Task: estimate the PET-OMat-S (machine-learned potential) result for La2CoCuO6 (space group R-3) (remark: without LO-TO splitting).
Answer: top optical phonon 523 cm⁻¹

Task: estimate the HSE06 result for Ba2Cu2PAs (space group P-6m2) (+3% biaxial strain in the (10-10) plane).
Answer: calculated band gap 0.00 eV

Task: estimate the r2SCAN+rVV10 result for C16H11ClO (space group P1) (remark: doubtful).
Answer: mean electron mass 5.41 electron masses

Q: What does rev-vdW-DF2 give for TiTe2 (space group Cmce)?
A: The density of states within about 0.2 eV of the Fermi level is 0.526 states/eV per atom.

Q: What does PBEsol+DMFT give for manganese gallium vanadium selenide (Mn3GaVSe8) (space group R3m, no. 160) (ε_biax = -0.5% in the (0001) plane)?
A: The largest lasting moment of a d shell in the paramagnet is 2.290 μB and the largest instantaneous moment of a d shell is 2.755 μB.

Q: What does r2SCAN give for Y2PdPtGa4Al8 (space group I4/mmm, no. 139)?
A: The lattice constant a is 5.899 Å, the lattice constant c is 16.65 Å, the density is 5.582 g/cm³ and the mean distance to the nearest neighbour is 2.577 Å.

Q: What does PBEsol give for K2H4CoTe2O10 (space group P-1, no. 2)?
A: The energy of formation is -1.16 eV per atom.

Q: What does rev-vdW-DF2 give for Sn2WMoS8 (space group P3m1) (-1.5% uniaxial strain along [1-100]) (remark: doubtful: the cells may differ in a second way, such as a distortion that only some of them made, so their differences needn't come from the stated change)?
A: The lattice constant c is 24.38 Å, the density is 5.372 g/cm³, the mean distance to the nearest neighbour is 2.463 Å and the mean transverse strain is 0.449 %.